DFT results

amorphous HfO2 with 6.7 OH per nm², surface Hf atom (bonded to 7 O; 2.6 Å below the adsorbate-free surface's top heavy atom) beside intact adsorbed Sn(NMe2)4, coverage 0.84 per nm² by HSE06 ΔSCF on r²SCAN+rVV10 geometries (remark: its lab check passed, but had no case like this; one small patch, and a learned potential made the glass; at best metastable, as a reacted form is lower; a bond of the surface opens; less sure for a transition metal in a compound) → ΔBE(Hf 4f7/2) vs. the substrate peak 0.63 eV
P substituting for Co at the coincidence interface of Si-terminated CoSi2(111) with N-terminated WC-type TaN(0001), one solute atom per 0.86 nm², matched at 7:12 surface cells, rotated by 10.9°, TaN strained by -2.2% and -2.2% by DFT-PBEsol (remark: the same calculation in r2SCAN missed its lab check; an idealized interface, with no sites tried inside the TaN; a lower structure may exist; the clean interface may be only metastable; the conductor would break within itself first; the fracture surfaces are metastable) → free-surface minus interface segregation energy per solute atom (Rice-Wang, negative = embrittling), with the solute on the CoSi2 fracture surface -0.95 eV
rupture of the Si–H bond in SiHF2-H on reaction with F⁻ in aqueous medium, 3 further explicit waters, etchant at 1 mol/L, associative path by ωB97M-V/C-PCM//B3LYP-D4 (remark: this method missed its lab check) → Gibbs energy of activation at 25 °C taken as the largest increase from the reactants or any preceding minimum 96.5 kJ mol⁻¹, base-10 logarithm of the per-bond Eyring rate in s⁻¹ at 25 °C and an etchant concentration of 1 mol L⁻¹ -4.1
hexagonal La2O3 (space group P-3m1), Ge dopant on a La site (Ge_La), charge -1 by DFT (r2SCAN) (remark: such values missed their lab check, which had only other elements) → average change in lanthanum 3d binding energy from its perfect-crystal value for 2 atoms 3.4 Å from the defect center (initial-state approximation) -0.02 eV, average change in lanthanum 3d binding energy from its perfect-crystal value for 2 atoms 3.5 Å from the defect center (initial-state approximation) -0.09 eV, initial-state La 3d core-level shift ΔEB with respect to the perfect crystal for the atom at 3.8 Å from the defect centre 0.22 eV, average change in lanthanum 3d binding energy from its perfect-crystal value for 2 atoms 3.9 Å from the defect center (initial-state approximation) 0.08 eV
α-As2Te3, I dopant on a Te site (I_Te), on the 4i site with 3 As neighbours at a mean 2.82 Å by DD-RSH-CAM → r_min(I–As), charge state q = +1 2.69 Å, distance of the I atom from the lattice site, charge +1 0.08 Å, r_min(I–As), charge state q = -1 3.05 Å, distance of the I atom from the lattice site, charge -1 0.08 Å
Si28B6P4O75 glass (a borophosphosilicate with Si, B and P in the atomic proportions 14:3:2), reaction P=O + NH3 → P(NH2)-OH of one molecule with one P=O bond, mean over 3 typical bonds by r²SCAN+rVV10 (remark: this method missed its lab check on reaction energies; the glass is a bond-switching model) → reaction energy ΔE referenced to the isolated molecule and the bare glass, negative if favorable 0.63 eV
a-SiO2 with a surface OH coverage of 4.1 per nm², reaction O-H* + MoO2Cl2 → O-MoO2Cl* + HCl at a full inhibitor layer of pivalic acid (bound by tBuCOOH + OH* → C5H9O2* + H2O; 2.8 per nm²), 1.45 nm² cell by ωB97M-V//r²SCAN+rVV10 (remark: not checked against measurements; one patch of a glass that a learned potential made; the slab has a lower form) → energy of the transition state with respect to the separated reactants 0.02 eV, activation energy Ea referenced to the adsorbed state 0.72 eV, energy of the adsorbed products relative to the separated reactants -0.26 eV, reaction energy from the separated reactants to the separated products -0.31 eV
the aqueous cleavage of the Si-C bond of Si(OH)3-CH2SiH3 (a cluster model of SiC or SiCO) by HF, 2 further explicit waters, etchant at 1 mol/L, dissociative path by ωB97M-V/C-PCM//B3LYP-D4 (remark: this method missed its lab check) → Gibbs energy of activation at 25 °C taken as the largest increase from the reactants or any preceding minimum 164.3 kJ mol⁻¹, base-10 logarithm of the per-bond Eyring rate in s⁻¹ at 25 °C and an etchant concentration of 1 mol L⁻¹ -16.0
reactant complex of the gas-phase abstraction Mo(PhEt)2 + H → Mo(cyclo[C(CH2CH2)CHCHCHCHCH])(PhEt) + H2, doublet; PhEt: ethylbenzene by r²SCAN-D4//ωB97X-D3(BJ) (remark: not checked against measurements) → H_rel (298 K, separated reactants as zero) -6.5 kJ mol⁻¹
an isolated pair of neutral Ar and Hg atoms, lowest electronic state found, head-on collision, by centre-of-mass energy by scalar-relativistic r²SCAN (remark: not checked against measurements) → minimum internuclear distance at a collision energy of 1 eV 2.466 Å, minimum internuclear distance at a collision energy of 3 eV 2.122 Å, minimum internuclear distance at a collision energy of 10 eV 1.750 Å, minimum internuclear distance at a collision energy of 30 eV 1.437 Å, minimum internuclear distance at a collision energy of 100 eV 1.119 Å, minimum internuclear distance at a collision energy of 300 eV 0.864 Å
Ag (space group Fm-3m), exchange of a solute Ir atom with a neighboring Ag vacancy, 2.9 Å jump with fractional vector 0, 0.5, 0.5 by r²SCAN + a wind-force scattering model (remark: this method missed its lab check) → electron-wind coefficient K = Z*_wind ρ for current along the jump (negative for a push along the electron flow) -526 uOhm cm
gas-phase dissociative electron attachment e⁻ + IrCp(CO)(NMe3) → IrCp(NMe3)⁻ (rearranged) + CO by B2GP-PLYP-D3(BJ)//ωB97X-D3(BJ) (remark: not checked against measurements) → reaction threshold energy from thermochemistry at 0 K 2.84 eV
amorphous InGaZnO_x (In/Ga/Zn molar ratio 3/1/2), O atom (bonded to 2 In, 1 Ga and 1 Zn; 3.13 Å from the defect) at an O vacancy (charge 0; the missing O was bonded to 1 In, 2 Ga and 1 Zn; nearest metals In at 1.7 Å, Ga at 2.0 Å, Zn at 2.1 Å, Ga at 2.2 Å and In at 3.7 Å) by LAK on r²SCAN geometries (remark: such values missed their lab check; a learned potential made the glass; it may ionize in a larger cell) → ¹⁷O quadrupole coupling constant (C_Q) -1.89 MHz
normal Ga-O bond near the interface of a-HfO2 on a-InGaZnO4, 1.4 Å into the amorphous InGaZnO4 from interface 1, total charge 0, reaction: among the atoms of Ga-O + HF, a step that breaks Ga-O, In-O, In-O, In-O, In-F, In-O, In-O, Zn-O, Zn-O, O-Hf, O-Hf and Hf-O and forms Ga-F, Ga-O, Ga-O, Ga-O, In-O, In-O, In-O, In-O, Zn-O, O-Hf, Hf-O, Hf-O and Hf-H by hybrid DFT (HSE06) (remark: one path at one site in one model; may include a change elsewhere in the stack; not checked against measurements) → reaction energy, ΔE 1.12 eV
polar orthorhombic (Pca21) Hf0.5Zr0.5O2 with La on 6.25% of the cation sites and compensating vacancies on 1.56% of the O sites, (001) film at -3% biaxial strain, one quasi-random Hf15Zr15La2O63 cell by DFT (LDA) (remark: not checked against measurements) → a lattice parameter 5.068 Å, b lattice parameter 4.872 Å, lattice constant c 5.178 Å
gaseous Ru(CO)5, 10 Pa in 100 Pa of N2 by unimolecular rate theory on ωB97M-V//PBE0-D3(BJ) (remark: this method missed its lab check on main-group rates) → common logarithm of the upper bound to the total one-step unimolecular thermal decomposition rate in s⁻¹ at 100 °C 0.8, common logarithm of the upper bound to the total one-step unimolecular thermal decomposition rate in s⁻¹ at 200 °C 3.6, common logarithm of the upper bound to the total one-step unimolecular thermal decomposition rate in s⁻¹ at 300 °C 5.0, common logarithm of the upper bound to the total one-step unimolecular thermal decomposition rate in s⁻¹ at 400 °C 5.8, temperature for an upper-limit total one-step unimolecular decomposition rate of 0.01 s⁻¹ 45 °C
monoclinic ZrO2 (space group P21/c), N on O's site, on the 4e site with 3 Zr + 1 O neighbours at a mean 2.21 Å, with the pure elements as reservoirs by rev-vdW-DF2 with HSE06 band edges (remark: not checked against measurements) → formation energy (EF = Eg/2) 4.76 eV, ground-state defect charge for EF − EV = Eg/2 -1 e
the gas-phase reaction GeH3(OEt) → GeH3(OH) + C2H4 by r²SCAN-D4//PBE0-D3(BJ) (remark: not checked against measurements) → single-step enthalpy barrier at 298 K 243.8 kJ mol⁻¹
gaseous Ga(C5Me5)Me2, name: dimethyl(pentamethylcyclopentadienyl)gallium by ωB97M-V//ωB97X-D3(BJ) (remark: not checked against measurements) → vertical IP 7.29 eV, adiabatic IP (cation undergoes rearrangement) 6.76 eV, adiabatic electron affinity (rearranged anion) 0.06 eV, vertical detachment energy (VDE) of the structurally rearranged anion 1.06 eV
one Ta atom on free-standing monolayer 1H-MoTe2 with one Te vacancy in the upper face, where it lands from below by r²SCAN+rVV10 (remark: this method missed its lab check) → height above the mid-plane of the sheet -1.22 Å
surface step CH2CN* + O* → CHCN* + OH* on the (111) face of copper by rev-vdW-DF2 (remark: this method missed its lab check) → activation barrier with respect to the separately adsorbed reactants 0.79 eV
a 3-atom Nb cluster on monolayer WSe2, lowest form found, unreacted with the surface by r²SCAN+rVV10 (remark: this method missed its lab check) → binding energy per atom relative to isolated adatoms (positive = bound) 1.73 eV, ΔE for detaching one adatom to infinite separation on the surface 3.20 eV, energy per atom relative to the bulk metal 3.35 eV, average energy per atom needed to remove all atoms of the cluster from the surface to vacuum as free atoms 3.41 eV
amorphous In-Ga-Zn oxide (In:Ga:Zn = 2:3:1), Zn atom (bonded to 4 O; 3.27 Å from the defect) at an O vacancy holding two H (charge +2; as one H on metal and a hydroxyl; the missing O was bonded to 1 In and 2 Ga; nearest metals Ga at 2.0 Å, In at 2.0 Å, Ga at 2.5 Å, Zn at 3.5 Å and Ga at 3.5 Å) by DFT (r2SCAN) (remark: not checked against measurements; a learned potential made the glass; without the cell's charged background, about 0.2 eV higher per unit of positive charge; with the core hole its sign may differ) → initial-state Zn 1s binding energy relative to the average for zinc in the defect-free film 0.22 eV, Zn 1s binding energy shift without final-state effects, relative to the same atom in the absence of the defect -0.06 eV
magnesium and silicon co-doped AlN, hexagonal BN-like polymorph with planarity enforced, 16.7% and 16.7% of cation sites respectively, stress-free, one quasi-random Al32Mg8Si8N48 cell by HSE06 on r²SCAN+rVV10 geometries (remark: this method missed its lab check) → computed Eg (counting any defect levels) 4.2 eV